DFT results

- HF₂⁻-mediated Si–N bond breaking in the SiF₃-NHSiF₃ cluster model of silicon nitride in water, extra explicit waters: 3, etchant: 1 M, mechanism: associative, path: alternative to the lowest found: PBE0-D3(BJ)/SMD//B3LYP-D4 (remark: this method missed its lab check; ωB97M-V's Si-N barriers are far below those from measured etch rates) Gibbs energy barrier at 25 °C (largest rise from the reactants or any minimum reached first) 42.9 kJ/mol
- bare amorphous HfO2, etch step *HfBr3 + HBr(g) → *HfBr3-Br + H (on 1 O), where Br is shared with Hf and Hf (HBr splitting its H-Br bond; once the site has reacted with 3 HBr), 1.19 nm² cell: r2SCAN+rVV10 (remark: one patch of a glass that a learned potential made; the saddle covers only a later part of the step; the saddle may be that of another motion) zero-point correction to the activation barrier (from the start of the path) -0.01 eV, zero-point correction to the transition-state energy (relative to the separated reactants) 0.11 eV
- amorphous 3:1:1 indium-gallium-zinc oxide, In atom (with a share of the trapped electrons; neighbours O at 2.09, 2.17, 2.26 and 2.31 Å; nearest metal In at 2.85 Å; 1.78 Å from the defect) at an O vacancy (charge 0; the missing O was bonded to 4 In; nearest metals In at 1.8 Å, In at 1.9 Å, In at 2.3 Å, In at 2.8 Å and Zn at 3.8 Å): LAK ΔSCF on r2SCAN geometries (remark: not checked against measurements; a learned potential made the glass; the structure isn't a minimum in HSE06; includes a lasting rearrangement of the glass) core-level In 3d binding-energy shift (relative to its element's mean in the defect-free film) -0.10 eV
- α-cristobalite SiO₂(101) slab with single (Q3) silanols at a coverage of 4.9 nm⁻², N atom (in a molecule with no bond to the surface; bonded to 2 H and C; accepting an H bond from O) of intact adsorbed ethylenediamine, surface concentration Γ = 0.61 nm⁻²: HSE06 ΔSCF on r2SCAN+rVV10 geometries (remark: not checked against measurements) core-level N 1s binding-energy shift (relative to N bonded to 2 H and C in gaseous ethylenediamine, a mean over 2 such atoms) 1.13 eV
- amorphous In-Ga mixed oxide with a molar In-to-Ga ratio of 1:5, Ga atom (bonded to 4 O; 2.89 Å from the defect) at an O vacancy with one H 4.1 Å away (charge +1; as H on metal; the missing O was bonded to 3 Ga; the metals nearest to the vacant site are Ga at 2.2 Å, Ga at 2.6 Å, Ga at 2.9 Å, Ga at 3.1 Å and Ga at 3.1 Å): r2SCAN (remark: such values missed their lab check; a learned potential made the glass) quadrupole coupling C_Q of ⁷¹Ga 14.8 MHz, field-gradient asymmetry η 0.22
- H₃O⁺-assisted hydrolysis of Si(CH₃)(OH)₂–OSiH₃ (a cluster mimicking low-k organosilica) at the Si–O bond in water, without additional explicit water molecules, etchant 1 mol L⁻¹, associative route: ωB97M-V/SMD//B3LYP-D4 (remark: this method missed its lab check; with so few waters the separated reactants lie too high, so the etchant seems too reactive) Gibbs energy of the reactant complex relative to the separated reactants (25 °C) -7.2 kJ/mol, Gibbs energy of the first transition state relative to the separated reactants (Si-O forms, 25 °C) 62.3 kJ/mol, Gibbs energy of the intermediate relative to the separated reactants (adduct, 25 °C) 50.7 kJ/mol, Gibbs energy of the second transition state relative to the separated reactants (Si-O breaks, 25 °C) 54.8 kJ/mol, Gibbs energy of the product complex relative to the separated reactants (25 °C) 24.5 kJ/mol
- amorphous Ga-Zn mixed oxide with a molar Ga-to-Zn ratio of 5:1, O atom (bonded to 2 Ga and 1 Zn; 3.07 Å from the defect) at an O vacancy with one H 2.1 Å away (charge -1; as H on metal; the missing O was bonded to 3 Ga; the metals nearest to the vacant site are Ga at 1.5 Å, Ga at 1.7 Å, Ga at 2.5 Å, Ga at 3.5 Å and Zn at 3.5 Å): r2SCAN (remark: such values missed their lab check; a learned potential made the glass; metals trap two of the electrons) quadrupole coupling C_Q of ¹⁷O 4.99 MHz, field-gradient asymmetry η 0.12
- OH⁻-mediated Si–O bond scission in the SiO₂ model cluster SiF₃-OSiH₃ in water, 4 extra explicit H2O, [etchant] = 1 M, associative pathway: LC-ωPBE-D3(BJ)/SMD//B3LYP-D4 (remark: this method missed its lab check; no saddle was found, so a constrained structure stands in for it; in ωB97M-V/SMD it lies below a neighboring minimum, so is no barrier from that side) Gibbs energy of the first transition state relative to the separated reactants (Si-O forms and H transfer, 25 °C) 32.4 kJ/mol
- amorphous In-Ga mixed oxide with a molar In-to-Ga ratio of 1:2, Ga atom (neighbours O at 1.84, 1.86 and 1.88 Å; H at 1.59 Å; nearest metal Ga at 2.97 Å; 1.59 Å from the defect) at an O vacancy holding one H (charge +1; as H on metal; the missing O was bonded to 3 Ga; nearest metals Ga at 1.9 Å, Ga at 1.9 Å, Ga at 2.6 Å, In at 3.2 Å and Ga at 3.3 Å): HSE06 on r2SCAN geometries (remark: such values missed their lab check; a learned potential made the glass) quadrupole coupling C_Q of ⁷¹Ga -18.0 MHz, field-gradient asymmetry η 0.78
- (101)-oriented TiO₂/SnO₂ superlattice in the rutile structure, 3 and 1 cation planes in turn, stress-free, space group Pc, the ideal rutile cell's axes, single domain at 0 K and fixed strain: r2SCAN+rVV10 with PBEsol's Born charges and ε∞ (remark: this method missed its lab check; the rutile cell can't hold a distortion that may lower it; a very soft mode makes the permittivity uncertain normal to the layers; functionals disagree on whether it's polar; undoped rutile TiO2 comes out much too soft) lowest principal static permittivity 41.5, middle principal static permittivity 100, highest principal static permittivity 650
- Ti substituting for Cu at the Σ5 (310)[001] symmetric tilt grain boundary in fcc Cu, one Ti atom per 0.20 nm² of boundary, pulled along its normal at 0 K with the lateral lattice held, 40-site bicrystal 3.6 Å across at its narrowest with boundaries 12 Å apart: r2SCAN (remark: not checked against measurements) change in the ideal tensile strength from the clean boundary's 16.1 %
- Al/V co-substituted Pca2₁ HfO₂ (Al on 9.38% of cation sites, V on 9.38% of cation sites), 0 GPa, Hf₂₆Al₃V₃O₆₄ quasirandom supercell, single configuration: r2SCAN+rVV10 (remark: not checked against measurements) lattice constant a 5.264 Å, lattice constant b 4.954 Å, lattice constant c 5.010 Å
- the product complex of the gas-phase abstraction Cu(Me-amd) + O → Cu(CH3NC(CH3)NCH2) + OH, triplet; Me-amd: N,N'-dimethylacetamidinate: ωB97X-D3(BJ) entropy at 298 K and 1 bar relative to the separated reactants -118.2 J/(mol K), Cu-O distance (additional bond between the two reactants) 1.78 Å, Cu-O Mayer bond order (additional bond between the two reactants) 1.08, total Hirshfeld charge on the first reactant's atoms 0.49 e, net spin population on the first reactant's atoms 1.83
- argutite (germanium dioxide), Vac(Ge)–Sb(Ge) center, charge -2, spin 1/2, about C1 symmetry, nucleus: O with 2 Ge at 1.91 Å, with the most spin: PBEsol on HSE06 geometries isotropic ¹⁷O hyperfine coupling a -23.4 MHz, axial ¹⁷O hyperfine coupling b (A∥ = a + 2b) -89.4 MHz, net spin on the atom (in its Voronoi cell) 0.601 electrons
- inward diffusion of N at the Si/Ti-terminated TiSi(210) surface, axes b < c < a, 1.0 N atoms/nm², from its most stable site up to 2.15 Å deep to that 2.15 to 4.3 Å deep: r2SCAN+rVV10 + harmonic transition-state theory on rescaled rev-vdW-DF2 geometries and vibrations (remark: not checked against measurements) log10 of the rate constant in s⁻¹ (200 °C) -2.9, log10 of the rate constant in s⁻¹ (300 °C) -0.2, log10 of the rate constant in s⁻¹ (400 °C) 1.8
- zinc-blende aluminum antimonide, Na(Al) center, q = -2, no scattering by free electrons or holes: r2SCAN + T-matrix and Boltzmann transport (remark: this method missed its lab check on dopants that give free carriers; the defect's scattering is probably a little low) threshold defect concentration (lowering the lattice thermal conductivity at 300 K by 10%) 1.7e+18 cm⁻³, threshold defect concentration (lowering the lattice thermal conductivity at 300 K by 50%) 2.6e+19 cm⁻³
- ZnTe (F-43m) with Sb on 3.12% of the Te sites (5.6×10²⁰ cm⁻³), periodic array of neutral dopants, at the undoped r2SCAN+rVV10 lattice, no spin-orbit coupling: TASK on r2SCAN geometries (remark: not checked against measurements) Fermi level below the valence band edge 0.136 eV, Fermi level below the conduction band edge 2.662 eV
- amorphous Ga-Zn mixed oxide with a molar Ga-to-Zn ratio of 1:5, Zn atom (neighbours O at 1.87, 2.00 and 2.31 Å; H at 1.54 Å; nearest metal Ga at 2.82 Å; 1.54 Å from the defect) at interstitial H (charge -1; as H on metal; nearest metals Zn at 1.5 Å, Zn at 2.0 Å, Zn at 2.7 Å, Zn at 2.8 Å and Zn at 3.0 Å): LAK ΔSCF on r2SCAN geometries (remark: not checked against measurements; a learned potential made the glass; usually not the lowest form at this charge; without the cell's charged background, about 0.2 eV higher per unit of positive charge) core-level Zn 2p binding-energy shift (relative to its element's mean in the defect-free film) 0.23 eV
- CCHCHCHCCHCHC* on Pt(111): r2SCAN+rVV10//rev-vdW-DF2 (remark: the same calculation in rev-vdW-DF2 missed its lab check) formation energy (against CH4(g) and H2(g)) 9.02 eV
- germanium (111), monolayer hydrogen-terminated (one H per top Ge atom), after 7.2 H per nm² are replaced by fluorine, reaction H(surface) + 1/2 F2(g) → F(surface) + 1/2 H2(g), 1.25 nm² surface cell: r2SCAN+rVV10 (remark: this method missed its lab check on metals) mean reaction energy (from zero up to this coverage) -3.10 eV
- fluorinated monoclinic HfO2(-111), with 18.3 F per nm², reaction Hf(CH3COO)4* → Hf vacancy + Hf(CH3COO)4(g) at a top Hf atom (originally bonded to 6 F; already out on the surface, 6.3 Å from its lattice site), in a rebuilt form of the surface, 1.31 nm² cell: ωB97M-V//r2SCAN+rVV10 (remark: not checked against measurements; crowded by its periodic images; includes a rearrangement of the surface; the surface has many rebuilt forms, and lower ones may exist; the surface is metastable, as it has a lower form) desorption energy of the etch product 4.70 eV
- α-Al₂O₃(0001) slab with a fluorinated surface holding 10.2 F per nm², ligand transfer F* + AlCl(CH3)2 → CH3* + AlFCl(CH3), which hands CH3 to a top Al atom (originally bonded to 2 O and 2 F; already with 2 CH3 in place of as many F), 1.37 nm² surface cell: ωB97M-V//r2SCAN+rVV10 (remark: r2SCAN+rVV10 missed its lab check on barriers; a lower path may exist; other bonds change too; the barrier may be largely the molecule's release from another site; the product has a lower form; the starting surface has a lower form) overall barrier (largest rise from any state to a later one, desorption included) 4.80 eV
- non-crystalline Al₂O₃ layer over a non-crystalline SiO₂ underlayer, Al atom (bonded to 5 O at 1.81 to 2.01 Å; 4.0 Å from the defect's centre; at the interface) at an O vacancy with added 2 H (charge +4; 1.4 Å into the amorphous Al2O3 from the interface) in a stack: HSE06 ΔSCF (remark: atoms' shifts narrowly missed their lab check; one small model of the interface; includes a wider rearrangement of the stack; an unsure alignment; the passivant doesn't stay bonded at the defect; the frozen core made Al's shifts 12% off in test molecules) core-level Al 2p binding-energy shift (relative to the mean line inside the amorphous Al2O3 without the defect) 3.27 eV
- Ni segregated to the coincidence interface between Mo(110) and TiN(001), areal solute density 1/0.84 nm⁻², commensurate 12:10 surface cells, θ = 26.2°, ε(TiN) = -1.9%, -4.1%: r2SCAN (remark: this method missed its lab check; an idealized interface, with no sites tried inside the TiN; the fracture surfaces are metastable) Rice-Wang change in the work of separation per solute atom (negative if embrittling) (solute on the TiN fracture surface) 3.14 eV, change in the work of separation per area (solute on the TiN fracture surface) 0.60 J/m²
- amorphous Ga2O3, O atom (bonded to 3 Ga; to 4 Ga without the defect; 2.19 Å from the defect) at an O vacancy (charge +2; the missing O was bonded to 3 Ga; nearest metals Ga at 2.1 Å, Ga at 2.1 Å, Ga at 2.2 Å, Ga at 3.1 Å and Ga at 3.1 Å): LAK on r2SCAN geometries (remark: such values missed their lab check; a learned potential made the glass) quadrupole coupling C_Q of ¹⁷O 3.79 MHz
- bare InP(110) surface, band of the C-H stretch of CH3 bonded to N (the higher in wavenumber of 2 such; one mode per cell) at the reacting site after the step SiMe3(NMe2) → SiMe3* + NMe2*, cell area 1.5 nm²: r2SCAN+rVV10 (remark: not checked against measurements; the product may have lower forms) infrared intensity (per cell, field normal to the surface) 26 km/mol
- gas-phase ion-pair formation e⁻ + MgCp(NHtBu) → Mg(NHtBu)⁺ (rearranged) + Cp⁻ + e⁻: PBE0-D3(BJ)//ωB97X-D3(BJ) (remark: not checked against measurements) thermochemical threshold energy at 0 K 8.41 eV
- zinc-blende ZnS(110) with one H₂S per top-layer Zn, one third dissociated to SH + H, surface S atom (bonded to Zn, and to Si of the adsorbate; accepting 2 H bonds from S; 0.1 Å below the adsorbate-free surface's top heavy atom) beside the adsorbed product of the step S-H* + SiH3(NiPr2) → S-SiH3* + HNiPr2, surface concentration Γ = 0.82 nm⁻²: r2SCAN+rVV10 (remark: the surface is metastable, as it has a lower form; the product may have lower forms) bond length S-Zn 2.30 Å, bond length S-Si (to the adsorbate) 2.12 Å, shortest hydrogen-bond length from H to its acceptor (accepted from S) 2.23 Å
- adsorbate-free Au(111) surface, ordered monolayer of the carboxylic acid C12H24O3 (R-COOH → RCOO* + ½ H2, R = 11-hydroxyundecyl), molecular coverage 3.92 nm⁻², 2 per periodic cell: rev-vdW-DF2 (remark: this kind of calculation missed its lab check; without the herringbone reconstruction) monolayer thickness (from the uncoated surface's top atom to the molecules', not counting H) 12.4 Å
- Cl-doped (202̄1)[12̄10] symmetric tilt grain boundary in hcp Ru, solute coverage 1.39 atoms/nm²: PBEsol (remark: the same calculation in r2SCAN missed its lab check) segregation energy from its most stable site in bulk Ru (negative if bound) (most stable site) -1.44 eV
- Pca21-phase HfO₂ doped with 12.5% La and 6.25% Si (cation-site basis) and containing 3.12% compensating O vacancies (O-site basis), no applied stress, random alloy modelled by one Hf₂₆La₄Si₂O₆₂ SQS, single-domain, axis convention: 1 the longest axis, 3 parallel to P on the fluorite-referenced branch: LDA (remark: not checked against measurements) elastic constant C11 304 GPa, elastic constant C22 351 GPa, elastic constant C33 338 GPa, elastic constant C23 136 GPa, elastic constant C13 111 GPa, elastic constant C12 141 GPa
- unpassivated Si(100) reconstructed into asymmetric dimers with p(2×2) periodicity, band of the symmetric N-C stretch of CH3 bonded to N (the lower in wavenumber of 2 such; one mode per cell) at the reacting site after the step HfCp(NMe2)3 → Hf(C5H5)(NMe2)2* + NMe2*, cell area 1.2 nm²: PBEsol (remark: not checked against measurements; the product may have lower forms) infrared intensity (per cell, field normal to the surface) 2.0 km/mol